DFT results

formula  case  method  remark  Fermi level above the amorphous In$_{2}$O$_{3}$ VBM at which charge states +3 and +2 have equal formation energy [eV]
V_O–Cl complex near the a-HfO$_{2}$/a-In$_{2}$O$_{3}$ interface  2.4 Å from interface 1 on the amorphous In$_{2}$O$_{3}$ side  HISS  one site in one model; a metastable level in HSE06; the glass itself may hold the carrier; includes a wider rearrangement of the stack; the same calculation in HSE06 missed its lab check  2.02